DFT results

Compound; Symmetry; System; Functional; Calculated bandgap energy [eV]
Ga2 S1 Se1 Te1; Cm, monoclinic; (0 1 0) face, thickness t = 3.9 Å; MS1; 2.42